Task: estimate the DFT (r2SCAN) result for Cl on S's site next to O on S's site in 2H-MoS2 in P63/mmc (2H polytype, at the measured lattice, charge +1, C3v symmetry).
Answer: average distance between the defect O atom and 3 neighboring Mo atoms 2.050 Å and total magnetic moment (spin contribution) 0 Bohr magnetons